Within optB86b-vdW, a bilayer of GaSe-type Ga2SSe (Se-Ga-Ga-S from the bottom) on HfS2 in AbC BccB stacking (atomic planes listed from the bottom, A/B/C for anions, layers strained to share one in-plane unit cell) (remark: not checked against measurements; sensitive to the choice of valence shells) is found to have an energy relative to AbC AbbA stacking of 12.22 meV per unit cell and a van der Waals gap (distance between facing atomic planes) of 3.171 Å. Within HSE06-D3(BJ) on r2SCAN+rVV10 geometries, a bilayer of GaSe-type Ga2SeTe (Te-Ga-Ga-Se from the bottom) on SnSe2 in AbC BccB stacking (atomic planes listed from the bottom, A/B/C for anions, layers strained to share one in-plane unit cell) (remark: not checked against measurements; sensitive to the layer spacing, which this method didn't relax) is found to have an energy relative to AbC AbbA stacking of 8.17 meV per unit cell. Within DFT (LDA), a parallel bilayer of GaSe-type AlSe on SnS2 midway between AbC AbbA and AbC BccB stacking (atomic planes listed from the bottom, A/B/C for anions, layers strained to share one in-plane unit cell) (remark: not checked against measurements) is found to have an energy relative to AbC AbbA stacking of 17.17 meV per unit cell, a van der Waals gap (distance between facing atomic planes) of 3.107 Å and a change in electrostatic potential from the bottom vacuum to the top vacuum of 133.6 mV. Within optB86b-vdW, a bilayer of GaSe-type GaInS2 (S-Ga-In-S from the bottom) on SnS2 in AbC CaaC stacking (atomic planes listed from the bottom, A/B/C for anions, layers strained to share one in-plane unit cell) (remark: not checked against measurements) is found to have an energy relative to AbC AbbA stacking of 81.04 meV per unit cell, a van der Waals gap (distance between facing atomic planes) of 3.705 Å and a change in electrostatic potential from the bottom vacuum to the top vacuum of -352.2 mV. Within DFT (LDA), a bilayer of GaSe-type Ga2SeTe (Se-Ga-Ga-Te from the bottom) on ZrSe2 in AbC BccB stacking (sites lettered from the bottom, anions in capitals, strained to a common lattice) (remark: not checked against measurements; rough, as the gap is nearly or fully closed) is found to have an energy relative to AbC AbbA stacking of 33.40 meV per unit cell, a van der Waals gap (distance between facing atomic planes) of 3.062 Å, a change in electrostatic potential from the bottom vacuum to the top vacuum of 495.6 mV, a rigid-layer shear mode frequency of 10.6 cm-1 and an out-of-plane rigid-layer mode frequency of 28.4 cm-1. a bilayer of GaSe-type GaInSe2 (Se-In-Ga-Se from the bottom) on SnSe2 in AbC BccB stacking (atomic planes listed from the bottom, A/B/C for anions, layers strained to share one in-plane unit cell) was studied in optB86b-vdW (remark: not checked against measurements; sensitive to the choice of valence shells), where its energy relative to AbC AbbA stacking equals 7.52 meV per unit cell and its van der Waals gap (distance between facing atomic planes) equals 3.071 Å. a bilayer of GaSe-type GaInS2 (S-Ga-In-S from the bottom) on ZrS2 in AbC CaaC stacking (atomic planes listed from the bottom, A/B/C for anions, layers strained to share one in-plane unit cell) was studied in r2SCAN+rVV10 (remark: not checked against measurements), where its energy relative to AbC AbbA stacking equals 74.65 meV per unit cell, its van der Waals gap (distance between facing atomic planes) equals 3.687 Å and its change in electrostatic potential from the bottom vacuum to the top vacuum equals -306.8 mV.